crystal & system & functional & remark & result \\
\hline
regular Si-Ge bond near the interface of SiO2 on Ge(001) & 0.2 Å into the amorphous SiO2 from interface 2, total charge 0, reaction: Si-Ge + HF → Si-F + H-Ge & r²SCAN + harmonic transition-state theory & one path at one site in one model; an end point may not be fully relaxed; only H's modes are counted; no tunnelling; not checked against measurements & kinetic isotope effect on the reverse rate, hydrogen over deuterium (at 125 °C) 2.0; kinetic isotope effect on the reverse rate, hydrogen over deuterium (at 400 °C) 1.7 \\
Si_3≡C• defect near the interface of SiO$_2$ on the polar faces of 4H-SiC & 0.8 Å into the 4H-SiC from interface 2, the C face, (000-1), of 4H-SiC against SiO2, total charge 0, reaction: C-H → bare C + H in a nearby bond & r²SCAN + harmonic transition-state theory & one path at one site in one model; only H's modes are counted; no tunnelling; the same calculation in HSE06 missed its lab check & kinetic isotope effect on the reverse rate, hydrogen over deuterium (at 125 °C) 3.2 \\
vacant O site near the amorphous SiO$_2$/monolayer MoS$_2$ interface & 4.5 Å into the amorphous SiO2 from interface 1, total charge +1, reaction: Si-H-Si → Si-Si + H on a nearby anion & r²SCAN+rVV10 + harmonic transition-state theory & one path at one site in one model; the products have a lower arrangement; only H's modes are counted; no tunnelling; not checked against measurements & kinetic isotope effect on the reverse rate, hydrogen over deuterium (at 125 °C) 3.9; kinetic isotope effect on the reverse rate, hydrogen over deuterium (at 400 °C) 2.3 \\
an O vacancy near the interface of SiO2 on Si0.5Ge0.5(001) strained to Si & 0.9 Å into the Si0.5Ge0.5 from interface 1, total charge 0, reaction: Si-Si + HF → Si-F + H-Si & r²SCAN + harmonic transition-state theory & one path at one site in one model; only H's modes are counted, with one too many at the saddle; no tunnelling; not checked against measurements & kinetic isotope effect on the reverse rate, hydrogen over deuterium (at 125 °C) 1.0; kinetic isotope effect on the reverse rate, hydrogen over deuterium (at 400 °C) 1.0 \\